First-principles data

Task: estimate the DFT-PBEsol result for a (100)-oriented CsPb<sub>2</sub>F<sub>5</sub> surface (I4/mmm, no. 139) (7.1 Å film) (remark: doubtful: the cell's symmetry or starting geometry may have kept it from a lower structure).
Answer: electron affinity 2.25 eV

Task: estimate the DFT-PBEsol result for a (001)-oriented Sn<sub>2</sub>GeSi surface (P2<sub>1</sub>/m, no. 11) (20.9 Å film, hydrogen-capped).
Answer: electron affinity 4.17 eV